Computed values

With r2SCAN+rVV10, we obtain for C10H17Cl3CuN4O (P-1) an electric field gradient (EFG) Vzz at copper nuclei of -10.8 ×10²¹ V/m², a η of the EFG at Cu of 0.45, an absolute value of the nuclear quadrupole coupling constant of copper of 57.6 MHz, a Cu NQR frequency ν_NQR (highest line) of 29.8 MHz, an electric field gradient (EFG) Vzz at oxygen nuclei of -13.8 ×10²¹ V/m² and a η of the EFG at O of 0.79.

With r²SCAN, we obtain for LaAgAu2Al2 (P-3m1) an electric field gradient (EFG) Vzz at aluminum nuclei of 1.28 ×10²¹ V/m², a η of the EFG at Al of 0.00, an absolute value of the nuclear quadrupole coupling constant of aluminum of 4.54 MHz and an Al NQR frequency ν_NQR (highest line) of 1.36 MHz.

With r2SCAN+rVV10, we obtain for K2PrInI6 (potassium praseodymium indium iodide) (No. 146) an electric field gradient (EFG) Vzz at indium nuclei of 1.25 ×10²¹ V/m², a η of the EFG at In of 0.00, an absolute value of the nuclear quadrupole coupling constant of indium of 23.4 MHz and an In NQR frequency ν_NQR (highest line) of 3.89 MHz.

Calculations on C12H16OSe2 (No. 2) with r2SCAN+rVV10 yield an electric field gradient (EFG) Vzz at oxygen nuclei of -18.6 ×10²¹ V/m², a η of the EFG at O of 0.92, an absolute value of the nuclear quadrupole coupling constant of oxygen of 11.5 MHz and an O NQR frequency ν_NQR (highest line) of 3.08 MHz.

Calculations on intermetallic Y3Sc2Sn3 (No. 193) with r²SCAN yield an electric field gradient (EFG) Vzz at tin nuclei of 11.1 ×10²¹ V/m² and a η of the EFG at Sn of 0.55.

With r²SCAN, we obtain for ordered Zr0.5Ti0.5Zn3 (No. 187) an electric field gradient (EFG) Vzz at zirconium nuclei of 5.38 ×10²¹ V/m², a η of the EFG at Zr of 0.00, an absolute value of the nuclear quadrupole coupling constant of zirconium of 22.9 MHz, a Zr NQR frequency ν_NQR (highest line) of 6.87 MHz, an electric field gradient (EFG) Vzz at titanium nuclei of 1.44 ×10²¹ V/m² and a η of the EFG at Ti of 0.00.

With r²SCAN, we obtain for Ba2Cu6GaAl (R-3m) an electric field gradient (EFG) Vzz at barium nuclei of -6.67 ×10²¹ V/m², a η of the EFG at Ba of 0.00, an absolute value of the nuclear quadrupole coupling constant of barium of 38.1 MHz, a Ba NQR frequency ν_NQR (highest line) of 19.0 MHz, an electric field gradient (EFG) Vzz at copper nuclei of -2.96 ×10²¹ V/m² and a η of the EFG at Cu of 0.89.

With r2SCAN+U, we obtain for ZnV3O7 (zinc vanadium oxide) (No. 62) an electric field gradient (EFG) Vzz at zinc nuclei of 6.37 ×10²¹ V/m², a η of the EFG at Zn of 0.21, an absolute value of the nuclear quadrupole coupling constant of zinc of 18.8 MHz and a Zn NQR frequency ν_NQR (highest line) of 5.59 MHz.